Formula & System & Theory & Remark & O 1s binding energy shift in the initial-state approximation, relative to the O mean in the pristine film [eV] & Initial-state ΔBE(O 1s) vs. the same atom without the defect [eV] \\
\hline
amorphous InGaZnO_x (In/Ga/Zn molar ratio 2/3/1) & O atom (bonded to 3 Ga; 3.64 Å from the defect) at interstitial H (charge -1; as a hydroxyl; nearest metals Zn at 2.3 Å, Zn at 2.4 Å, In at 2.6 Å, Ga at 2.6 Å and Ga at 2.7 Å) & r²SCAN & not checked against measurements; a learned potential made the glass; metals trap two of the electrons, and in HSE06 such forms are almost never as stable as charge +1; includes a lasting rearrangement of the glass; without the cell's charged background, about 0.2 eV higher per unit of positive charge; with the core hole its sign may differ & 0.66 & 0.20 \\
amorphous InGaZnO_x (In/Ga/Zn molar ratio 10/1/1) & O atom (bonded to 3 In and 1 Zn; 3.49 Å from the defect) at interstitial H (charge +1; as a hydroxyl; nearest metals Zn at 2.5 Å, In at 2.8 Å, In at 2.9 Å, In at 2.9 Å and In at 3.0 Å) & r²SCAN & not checked against measurements; a learned potential made the glass; without the cell's charged background, about 0.2 eV higher per unit of positive charge; with the core hole its sign may differ & 0.25 & -0.03 \\
amorphous In-Ga-Zn oxide (In:Ga:Zn = 4:1:1) & O atom (bonded to 2 In and 1 Ga; 3.74 Å from the defect) at interstitial H (charge -1; as a hydroxyl; nearest metals In at 2.4 Å, Ga at 2.5 Å, In at 2.5 Å, In at 2.6 Å and Zn at 2.7 Å) & r²SCAN & not checked against measurements; a learned potential made the glass; it may ionize in a larger cell; metals trap two of the electrons, and in HSE06 such forms are almost never as stable as charge +1; includes a lasting rearrangement of the glass; without the cell's charged background, about 0.2 eV higher per unit of positive charge; with the core hole its sign may differ & -0.03 & 0.05 \\
amorphous In-Ga-Zn oxide (In:Ga:Zn = 2:1:3) & O atom (bonded to 2 In and 2 Zn; 2.92 Å from the defect) at an O vacancy holding one H (charge -1; as H on metal; the missing O was bonded to 1 In and 3 Zn; nearest metals Zn at 2.0 Å, Zn at 2.2 Å, In at 2.2 Å, Zn at 2.4 Å and Zn at 3.2 Å) & r²SCAN & not checked against measurements; a learned potential made the glass; it may ionize in a larger cell; metals trap two of the electrons, and in HSE06 such forms are almost never as stable as charge +1; without the cell's charged background, about 0.2 eV higher per unit of positive charge; with the core hole its sign may differ & -0.21 & 0.14 \\
amorphous Ga2O3 (a-Ga2O3) & O atom (bonded to 3 Ga; 3.36 Å from the defect) at interstitial H (charge -1; as a hydroxyl; nearest metals Ga at 2.4 Å, Ga at 2.6 Å, Ga at 3.0 Å, Ga at 3.4 Å and Ga at 3.4 Å) & r²SCAN & not checked against measurements; a learned potential made the glass; metals trap two of the electrons; includes a lasting rearrangement of the glass; without the cell's charged background, about 0.2 eV higher per unit of positive charge; with the core hole its sign may differ & -0.08 & 0.14 \\
amorphous oxide of Ga and Zn in the atomic ratio 2:1 & O atom (bonded to 1 Ga and 2 Zn; 2.85 Å from the defect) at an O vacancy (charge 0; the missing O was bonded to 3 Ga; nearest metals Ga at 1.4 Å, Ga at 1.5 Å, Ga at 2.8 Å, Ga at 3.4 Å and Ga at 3.6 Å) & r²SCAN & not checked against measurements; a learned potential made the glass; includes a lasting rearrangement of the glass; with the core hole its sign may differ & -0.83 & -0.30 \\
amorphous oxide of In and Zn in the atomic ratio 2:1 & O atom (bonded to 3 In and 1 Zn; 2.69 Å from the defect) at an O vacancy with one H 2.8 Å away (charge -1; as H on metal; the missing O was bonded to 3 In; the metals nearest to the vacant site are In at 1.4 Å, Zn at 2.0 Å, Zn at 2.4 Å, In at 2.5 Å and Zn at 3.2 Å) & r²SCAN & not checked against measurements; a learned potential made the glass; the structure isn't a minimum in HSE06; it may ionize in a larger cell; metals trap two of the electrons, and in HSE06 such forms are almost never as stable as charge +1; without the cell's charged background, about 0.2 eV higher per unit of positive charge; with the core hole its sign may differ & -0.10 & 0.19 \\
amorphous oxide of Ga and Zn in the atomic ratio 5:1 & O atom (bonded to 2 Ga and 1 Zn; 3.06 Å from the defect) at an O vacancy (charge +2; the missing O was bonded to 2 Ga and 1 Zn; nearest metals Ga at 2.1 Å, Ga at 2.5 Å, Zn at 2.6 Å, Ga at 2.9 Å and Ga at 3.3 Å) & r²SCAN & not checked against measurements; a learned potential made the glass; includes a lasting rearrangement of the glass; without the cell's charged background, about 0.2 eV higher per unit of positive charge; with the core hole its sign may differ & 0.35 & 0.24 \\
amorphous In-Ga-Zn oxide (In:Ga:Zn = 5:1:6) & O atom (bonded to 4 Zn; 2.79 Å from the defect) at an O vacancy holding one H (charge +1; as H on metal; the missing O was bonded to 2 In and 2 Zn; nearest metals In at 1.8 Å, In at 2.1 Å, Zn at 2.4 Å, Zn at 2.7 Å and Zn at 2.9 Å) & r²SCAN & not checked against measurements; a learned potential made the glass; includes a lasting rearrangement of the glass; without the cell's charged background, about 0.2 eV higher per unit of positive charge; with the core hole its sign may differ & -0.27 & 0.11 \\
amorphous Ga-Zn oxide (Ga:Zn = 1:5) & O atom (bonded to 4 Zn; 3.04 Å from the defect) at interstitial H (charge -1; as a hydroxyl; nearest metals Zn at 2.4 Å, Zn at 2.4 Å, Zn at 2.5 Å, Ga at 2.6 Å and Zn at 2.8 Å) & r²SCAN & not checked against measurements; a learned potential made the glass; metals trap two of the electrons, and in HSE06 such forms are almost never as stable as charge +1; without the cell's charged background, about 0.2 eV higher per unit of positive charge; with the core hole its sign may differ & -0.03 & -0.01 \\
amorphous InGaZnO_x (In/Ga/Zn molar ratio 1/3/2) & O atom (bonded to 2 In and 2 Zn; 3.76 Å from the defect) at interstitial H (charge -1; as a hydroxyl; nearest metals Zn at 2.6 Å, Zn at 2.7 Å, Ga at 2.7 Å, In at 2.8 Å and Ga at 2.9 Å) & r²SCAN & not checked against measurements; a learned potential made the glass; metals trap two of the electrons, and in HSE06 such forms are almost never as stable as charge +1; without the cell's charged background, about 0.2 eV higher per unit of positive charge; with the core hole its sign may differ & -0.13 & 0.06 \\
amorphous oxide of Ga and Zn in the atomic ratio 1:2 & O atom (bonded to 1 Ga and 3 Zn; 2.86 Å from the defect) at an O vacancy holding two H (charge 0; as two H on metals; the missing O was bonded to 1 Ga and 3 Zn; nearest metals Ga at 1.8 Å, Zn at 2.1 Å, Zn at 2.2 Å, Zn at 3.1 Å and Zn at 3.2 Å) & r²SCAN & not checked against measurements; a learned potential made the glass; includes a lasting rearrangement of the glass; with the core hole its sign may differ & 0.29 & -0.30 \\